{"formula": "SrMgH4", "sg": "Cmc21", "case": "(010) surface, 6.6 Å film", "xc": "r2SCAN+rVV10", "EA [eV]": 2.0}
{"formula": "Ta₃Al", "case": "(010) thin film, approximately 10 Å thick, indexed in the ordered unit cell, with Si on the outermost Al sites", "xc": "r²SCAN", "vacuum work function [eV]": 4.3}
{"formula": "SiGeO₄", "sg": "Cmmm", "case": "Al-on-Si substitution, 1 out of 4", "xc": "PBEsol", "unit-cell parameter a [Å]": 6.144, "lattice parameter b [Å]": 6.150, "c [Å]": 2.814, "⟨dNN⟩ (dopant site, 6-fold coordination) [Å]": 1.887, "relative change in mean atomic volume [%]": 1.853}
{"formula": "CaRuO₄", "sg": "I4₁/amd", "case": "Ir-on-Ru substitution, 1 out of 8", "xc": "LDA", "remark": "doubtful: it includes the strain energy of another functional's geometry", "energy of substitution [eV]": 1.8}
{"formula": "Hf2PdGe2", "sg": "P4/mbm", "case": "(100) surface, 6.5 Å film", "xc": "mBEEF", "average DOS within approximately ±0.2 eV of the Fermi level [states/eV per atom]": 0.426}
{"formula": "Co₇Ni₂", "sg": "P-31m", "case": "neutral Ni vacancy, simulation box of 27 atoms", "xc": "r²SCAN", "average DOS within approximately ±0.4 eV of the Fermi level [states/eV per atom]": 0.913, "spin polarisation near the Fermi level [%]": -67.41, "net μ_spin per cell [μ_B]": 42.56, "largest single-site spin moment (m_max) [μ_B]": 2.074}
{"formula": "Mo₂SeTe₃", "sg": "Cm", "case": "two-dimensional crystal, 1L nanosheet", "xc": "HSE06", "computed electronic band gap [eV]": 1.6}
{"formula": "magnesium metasilicate post-perovskite", "sg": "Cmcm", "xc": "HSE06", "computed maximum bandgap in the neighbourhood of the Fermi energy [eV]": 7.017, "computed occupied-unoccupied gap [eV]": 7.017, "measured": "MgSiO3 (enstatite, Pbca): band gap 8.8 eV (300 K, normal-incidence specular reflectance)"}
{"formula": "TaIr", "sg": "P4/mmm", "xc": "PET-OMat-S (machine-learned potential)", "frequency of the lowest Γ-point optical mode (negative values denote imaginary frequencies) [1/cm]": 117.9}
{"formula": "Ga₆PAs₄Sb", "sg": "Pm", "case": "neutral Ga vacancy (next to 2 As, 1 P and 1 Sb), simulation box of 24 atoms", "xc": "HSE06", "computed maximum bandgap in the neighbourhood of the Fermi energy [eV]": 0.531, "computed occupied-unoccupied gap [eV]": 0.000}
{"formula": "FeNi5W2", "sg": "I4/mmm", "xc": "MACE-MPA-0 (machine-learned potential)", "G_Hill [GPa]": 90.53, "VRH-averaged elastic modulus E [GPa]": 240.3, "highest Γ-point phonon frequency of the simulation cell [1/cm]": 258.6, "Poisson's ratio from the Hill-averaged bulk and shear moduli": 0.327, "polycrystalline longitudinal elastic wave velocity vl [km s⁻¹]": 5.315, "transverse elastic wave velocity in the polycrystal [km s⁻¹]": 2.695}
{"formula": "Mg₄IrNiIn₂", "sg": "P-6m2", "xc": "PBEsol", "average DOS within approximately ±0.4 eV of the Fermi level [states/eV per atom]": 0.493, "G_Hill [GPa]": 29.34, "VRH-averaged elastic modulus E [GPa]": 78.71, "single-crystal elastic constant C11 [GPa]": 142.1, "single-crystal elastic constant C12 [GPa]": 94.72, "single-crystal elastic constant C13 [GPa]": 39.77}